Computed values

BN (F-43m), Zr on B's site, charge +1 / HSE06 (remark: from a small supercell, whose images affect the defect strongly) / d_Zr–N (4 nearest N) 1.90 angstrom / Zr–N bond-stretching force constant (4 nearest N neighbours) 30.1 eV/Å²